Simulation summary

According to r2SCAN on HSE06 geometries, C on N's site next to Li on Al's site in wurtzite AlN (P63mc) (charge 0, spin 1/2, about Cs symmetry, nucleus: Li with 3 N at 1.89 to 2.00 Å, part of the defect, 3.36 Å from the atom with the most spin) (remark: this charge is never the stable one) has an isotropic hyperfine constant a(⁷Li) of 0.19 MHz, a ⁷Li dipolar hyperfine coupling T (A∥ = a_iso + 2T) of 0.55 MHz, a nuclear quadrupole coupling constant of lithium-7 of -0.50 MHz and an atomic spin population (Voronoi partitioning) of 0.000 electrons.